DFT results

- tetragonal Si2W (#139), (103)-oriented surface, axes: 3.2 × 3.2 × 7.9 Å: optB88-vdW//rev-vdW-DF2 (remark: not checked against measurements) WF 4.73 eV [measured: Si2W (I4/mmm): work function = 4.7 eV (approximate mid-value of reported values)]
- cubic AlNi (#221), aluminum-terminated (100) face, unreconstructed surface: RPBE on rescaled PBEsol geometries (remark: not checked against measurements) WF 3.91 eV
- ZrSi2 (Cmcm), (011) surface, outer planes as cut: Si/Si/Zr/Si2 at depths of 0.0/0.4/0.6/1.1 Å, axes: 3.7 × 14.8 × 3.7 Å: RPBE//rev-vdW-DF2 (remark: not checked against measurements; the surface reconstructs far from this termination) WF 4.23 eV [measured: ZrSi2 (Cmcm): work function = 3.8 eV (298 K)]
- orthorhombic PtSi (#62), (101)-oriented surface, outer planes as cut: Si/Si/Pt/Pt at depths of 0.0/0.7/0.8/0.9 Å, axes: 5.7 × 3.6 × 6.0 Å: r²SCAN+rVV10//rev-vdW-DF2 (remark: not checked against measurements) WF 5.16 eV [measured: PtSi (Pnma): work function = 5.4 eV (300 K)]
- orthorhombic HfSi (#62), (011)-oriented surface, outer planes as cut: Si2/Hf2/Hf2/Si2 at depths of 0.0/0.8/1.6/2.4 Å, axes: 6.9 × 3.8 × 5.2 Å: r²SCAN+rVV10//rev-vdW-DF2 (remark: not checked against measurements) WF 4.45 eV
- orthorhombic Ni2Si (#62), (111)-oriented surface, outer planes as cut: Ni/Ni/Ni/Ni at depths of 0.0/0.2/0.3/0.5 Å, axes: 5.0 × 3.7 × 7.0 Å: RPBE//rev-vdW-DF2 (remark: not checked against measurements) WF 4.56 eV [measured: Ni2Si (Pnma): work function = 4.94 eV]
- tetragonal Al3Zr (#139), (103)-oriented surface, outer planes as cut: Al/Al/Zr/Al at depths of 0.0/0.4/0.8/1.2 Å, axes: 4.0 × 4.0 × 17.3 Å: r²SCAN+rVV10//rev-vdW-DF2 (remark: not checked against measurements) WF 3.81 eV [measured: Al3Zr (phase not stated): work function = 3.31 eV (1400 K, approximate)]
- Zr-substituted Ru(0001) with 25% Zr in the first atomic layer: GGA-PBEsol (remark: the added element's arrangement is assumed) WF 4.39 eV
- Ru-substituted Cu(100) with 25% Ru in the first atomic layer: RPBE (remark: the slab's magnetism may be an artefact; the added element's arrangement is assumed) WF 4.58 eV
- clean (100)-oriented TaC surface: r²SCAN on r²SCAN+rVV10 geometries WF 3.52 eV
- cubic NTi (#225), (110)-oriented surface, relaxed 1×1 slab, Ti–N-terminated on both sides, thickness 16.5 Å, interlayer spacing 1.50 Å at the cleavage plane: r²SCAN (remark: r2SCAN probably overstates the clean faces' magnetism) WF 2.99 eV [measured: NTi (Fm-3m): work function = 3.74 eV]
- Al3Sc, (243)-oriented surface, L12 structure, unreconstructed, vicinal to (111), lowest-energy edge termination in PBEsol at midway chemical potentials, whose least coordinated atom is Sc with 6 neighbours, with 0.33 more Sc atoms per period than the crystal and its terraces would have: r²SCAN+rVV10 on rescaled PBEsol geometries (remark: not checked against measurements) WF 3.82 eV